| Compound | Case | Functional | Remark | Net Co growth per cycle (300 °C) [atoms/nm²] | Net Si growth per cycle (300 °C) [atoms/nm²] |
|---|---|---|---|---|---|
| CoSi<sub>2</sub> thermal ALD (Co(Me-amd)2/purge/SiH<sub>3</sub>Cl/purge) on the Si-terminated (111) surface of CoSi<sub>2</sub> | doses: 10 Pa for 2 s then 100 Pa for 10 s, with 5 s purges, Me-amd: N,N'-dimethylacetamidinate | a mean-field microkinetic model on rev-vdW-DF2 (worse than guessing on published processes) | this model missed its lab check; growth from the precursor alone may be false; the precursor already loosens a ligand as it lands; the model has no sink for the precursor's carbon, so any that stays limits growth; some by-products' volatility is assumed; saturation is unsure, as dense layers rebuild the surface; self-limited growth; the amount may depend on the film's assumed reach | 26 | 53 |